DFT results

VWGeSi3 (space group P4mm), (110) surface, 4.5 Å film by DFT (LDA) → DOS near EF (about ±0.2 eV) 0.766 states/eV per atom
Hf2CrN3 (space group Immm), (001) slab, 18.4 Å thick film by DFT-PBEsol → DOS near EF (about ±0.2 eV) 0.317 states/eV per atom, DOS spin polarization near EF -2.96 %, max. atomic spin moment ms 2.276 μB
TiMnSb (space group Pnma), (010) slab, 3.8 Å thick film by DFT-r2SCAN (remark: doubtful) → DOS near EF (about ±0.2 eV) 0.366 states/eV per atom, DOS spin polarization near EF -99.85 %, max. atomic spin moment ms 3.977 μB
Co3NiCu2 (space group P-6m2) by DFT-r2SCAN → DOS near EF (about ±0.2 eV) 0.813 states/eV per atom, DOS spin polarization near EF -62.25 %, max. atomic spin moment ms 1.902 μB
Nb2V3Fe (space group P63/mmc), (10-10) surface, 8.6 Å film by DFT-r2SCAN → DOS near EF (about ±0.2 eV) 1.189 states/eV per atom
SrZn3 (space group R-3m) by OFR2 → DOS near EF (about ±0.2 eV) 0.477 states/eV per atom, avg. Fermi velocity vF 6.775 10⁵ m/s
Ni5Cu6 (space group C2/m), (100) slab, 12.2 Å thick film by r²SCAN+rVV10 → DOS near EF (about ±0.2 eV) 1.134 states/eV per atom
YZrHCl (space group R3m), (11-20) slab, 5.3 Å thick film by DFT-PBEsol → DOS near EF (about ±0.2 eV) 1.024 states/eV per atom
Sc5Co (space group C2/m), (110) slab, 12.4 Å thick film by DFT-PBEsol → DOS near EF (about ±0.2 eV) 1.435 states/eV per atom
BaPb3, (0001)-oriented film, ~14 Å thick, outermost Pb replaced by In by DFT-PBEsol → DOS near EF (about ±0.2 eV) 0.788 states/eV per atom
Sc2Ru3In (space group Cmmm), (100) slab, 4.4 Å thick film by DFT-r2SCAN → DOS near EF (about ±0.2 eV) 1.324 states/eV per atom
MgNi3 (space group P63/mmc), (0001) surface, 8.2 Å film by DFT-r2SCAN → DOS near EF (about ±0.2 eV) 0.805 states/eV per atom, DOS spin polarization near EF -63.61 %, max. atomic spin moment ms 0.604 μB
HfTi4C2N3 (space group I4mm), (110) slab, 8.6 Å thick film by DFT-HSE06 → DOS near EF (about ±0.2 eV) 0.235 states/eV per atom
La6PS5 (space group C2/m), (010) slab, 6.2 Å thick film by DFT-HSE06 (remark: doubtful) → DOS near EF (about ±0.2 eV) 0.309 states/eV per atom
Ge4C (space group C2/m), (110) slab, 3.6 Å thick film by DFT-PBEsol → DOS near EF (about ±0.2 eV) 0.226 states/eV per atom
Ru3PtGeSi3 (space group P4mm) by DFT-r2SCAN → DOS near EF (about ±0.2 eV) 0.369 states/eV per atom
Mn2Ga2Se5 (space group P-3m1), atomically thin sheet, number of layers: 1 by r²SCAN+SOC (remark: not the ground state) → DOS near EF (about ±0.2 eV) 0.047 states/eV per atom, max. atomic spin moment ms 4.438 μB, largest magnitude of the atomic orbital moment μL 0.008 μB
UCoAl (space group P-62m), (10-10) slab, 22.3 Å thick film by DFT-r2SCAN (remark: doubtful) → DOS near EF (about ±0.2 eV) 0.837 states/eV per atom, DOS spin polarization near EF 23.75 %, max. atomic spin moment ms 1.988 μB
PdNi2Au3Sn6 (space group P-3m1), (10-10) slab, 10.7 Å thick film by HSEsol → DOS near EF (about ±0.2 eV) 0.393 states/eV per atom
MnCo3Ga2 (space group Cmmm) by DFT-r2SCAN → DOS near EF (about ±0.2 eV) 0.589 states/eV per atom, DOS spin polarization near EF 4.79 %, max. atomic spin moment ms 3.364 μB
YPt2Cu2 (space group I4/mmm) by DFT-PBEsol → DOS near EF (about ±0.2 eV) 0.342 states/eV per atom, shear modulus (VRH average) 36.05 GPa, E_VRH 99.89 GPa, C11 166.8 GPa, C12 118.5 GPa, C13 134.1 GPa
Zr5C4 (space group R-3m), (10-11) surface, 11.5 Å film by r²SCAN+SOC → DOS near EF (about ±0.2 eV) 0.528 states/eV per atom
Ba2IrO4 (space group I4/mmm), (100) surface, 10.0 Å film by DFT-HSE06 → DOS near EF (about ±0.2 eV) 0.305 states/eV per atom
La2AsBi (space group R-3m) by DFT-PBEsol → DOS near EF (about ±0.2 eV) 0.184 states/eV per atom, avg. Fermi velocity vF 4.621 10⁵ m/s, shear modulus (VRH average) 33.30 GPa, E_VRH 84.57 GPa, C11 101.7 GPa, C12 33.07 GPa
MnCo3B2 (space group Fmm2), (110) slab, 5.4 Å thick film by HSE03 → DOS near EF (about ±0.2 eV) 0.257 states/eV per atom, DOS spin polarization near EF 9.64 %, max. atomic spin moment ms 3.874 μB
TaNiGa (space group P-6m2), (11-20) slab, 4.1 Å thick film by DFT-PBEsol → DOS near EF (about ±0.2 eV) 0.950 states/eV per atom
Hf5TiRh4 (space group P4/mmm), (110) surface, 9.2 Å film by DFT-r2SCAN → DOS near EF (about ±0.2 eV) 0.659 states/eV per atom
Ba4PdCuZn2 (space group P-6m2) by DFT-PBEsol → DOS near EF (about ±0.2 eV) 0.830 states/eV per atom, shear modulus (VRH average) 7.00 GPa, E_VRH 18.56 GPa, C11 39.05 GPa, C12 23.61 GPa, C13 7.01 GPa
Y2Zn6Ge3 (space group P-62m), (10-10) slab, 19.4 Å thick film by vdW-DF-cx → DOS near EF (about ±0.2 eV) 0.285 states/eV per atom
YTaGe (space group P4/nmm), (100) surface, 4.0 Å film by r²SCAN+SOC → DOS near EF (about ±0.2 eV) 1.114 states/eV per atom
Mg2Rh3Ge2 (space group R-3m), (10-11) slab, 10.9 Å thick film by r²SCAN+SOC → DOS near EF (about ±0.2 eV) 0.488 states/eV per atom
Sc2InS (space group R3m), (11-20) surface, 7.0 Å film by DFT-HSE06 → DOS near EF (about ±0.2 eV) 0.614 states/eV per atom